DFT results

DFT (PBE) gives Ba<sub>4</sub>Zn<sub>2</sub>Bi<sub>3</sub>Sb (space group Cm, No. 8) an average distance between Bi and its 2 nearest neighbours of 2.896 angstrom and an average distance between Sb and its 2 nearest neighbours of 2.806 angstrom.